{"formula": "silicon", "case": "(Ga_Si + Cᵢ) complex, charge 0, spin 1/2, about C2v symmetry, nucleus: Si with 1 Ga at 2.32 Å and 3 Si at 2.33 to 2.34 Å, 3.51 Å from the atom with the most spin, mean of 2 alike", "xc": "hybrid DFT (HSE06)", "net spin on the atom (in its Voronoi cell) [electrons]": 0.035, "net s spin on the atom (in its PAW sphere) [electrons]": 0.005, "net p spin on the atom (in its PAW sphere) [electrons]": 0.014}